Simulation summary

CuGa₄AlTe₈ (space group P4̄2m) by r²SCAN+rVV10 -> energy offset between the first and second valence bands 0.00 eV
ScMgNi₂ (space group Fm3̄m) by r²SCAN -> CIE 1976 lightness 71, a* (CIELAB colour) 11, colour coordinate b* -4, metric chroma C*ab 12
SrMg₆In₆ (space group Immm) by r²SCAN -> average volume per atom 24.6 Å^3/atom
C6H8Cl2N2Pd (space group P2/c) by r²SCAN+rVV10 -> elastic modulus c46 -0.1 GPa
Sc₂TiSnN (space group P4/mmm) by r²SCAN -> 3d orbital population per Sc atom (occupied states) 1.9, band center ε_3d − EF of occupied Sc states -2.49 eV, 3d orbital population per Ti atom (occupied states) 2.8, band center ε_3d − EF of occupied Ti states -2.02 eV, 5s orbital population per Sn atom (occupied states) 1.4, band center ε_5s − EF of occupied Sn states -8.49 eV
nickel perrhenate (space group C2/m) by HSE -> size of the largest magnetic moment inside any nickel atomic sphere 1.74 μB
Ca4GeAs (space group P4/mmm) by r²SCAN -> 4s orbital population per Ge atom (occupied states) 1.7, band center ε_4s − EF of occupied Ge states -8.26 eV, 4p orbital population per Ge atom (occupied states) 4.5, band center ε_4p − EF of occupied Ge states -1.86 eV, 4s orbital population per As atom (occupied states) 1.8, band center ε_4s − EF of occupied As states -11.17 eV
YbLu₂Po₄ (space group P2/m) by r²SCAN+rVV10 -> interband part of Im ε(ω) at a photon energy of 3 eV 10, interband part of Im ε(ω) at a photon energy of 5 eV 11
BaSc2S4 (space group Cmcm) by r²SCAN -> hull distance 37 meV/atom, E_coh 5.41 eV/atom, crystal density 3.69 g/cc
Er₅Si₃C (space group P6₃/mcm) by r²SCAN -> density of states at the Fermi level 0.68 per eV per atom
YPd₆In₅ (space group Cmmm) by r²SCAN -> formation enthalpy -0.66 eV/atom
titanium nickel tin (space group Pnma) by r²SCAN -> Vzz(Ti) -1.19 ×10²¹ V/m², Ti quadrupolar asymmetry parameter ηQ 0.84, absolute value of eQV_zz/h at the titanium nucleus 7.11 MHz, highest zero-field quadrupole resonance frequency of the Ti nuclei 1.41 MHz, Vzz(Ni) -1.88 ×10²¹ V/m², Ni quadrupolar asymmetry parameter ηQ 0.57
Cu7In3 (space group P-1) by r²SCAN -> interband part of Im ε(ω) at a photon energy of 0.5 eV 114, interband part of Im ε(ω) at a photon energy of 0.75 eV 76, interband part of Im ε(ω) at a photon energy of 1 eV 41, interband part of Im ε(ω) at a photon energy of 1.25 eV 26, interband part of Im ε(ω) at a photon energy of 1.5 eV 25, interband part of Im ε(ω) at a photon energy of 2 eV 25
Rh₃PtB₂ (space group Pm) by r²SCAN -> DOS at the Fermi level (SOC included) 0.61 per eV per atom, cohesive energy Ec including the spin-orbit interaction 5.87 eV/atom
ScRh2Sb2 (space group Pmmn) by r²SCAN -> average QTAIM atomic volume of Sc 10.9 Å³, average QTAIM atomic volume of Rh 20.4 Å³, average QTAIM atomic volume of Sb 23.2 Å³
La₄CoInTe (space group Cmcm) by r²SCAN -> unscreened plasma energy of the conduction electrons 2.28 eV, minimum unscreened plasma energy over polarizations 1.86 eV, lowest plasmon energy 10.77 eV, Q_LSP (−ε′/ε″) at 633 nm 0.02, solar-weighted absorptance of an optically thick sample 49 %, luminous transmittance of a 10 nm thick film 36 %